Simulation summary

PbFCl-type samarium oxide chloride, (001) facet, top layer Cl, then Sm by r²SCAN => vertical relaxation of surface chlorine (negative towards the centre of the slab) 0.08 angstrom
RbH2PO3 [P21/c], (011) surface, ending in H over H and O by r²SCAN => vertical relaxation of surface hydrogen (negative towards the centre of the slab) 0.38 angstrom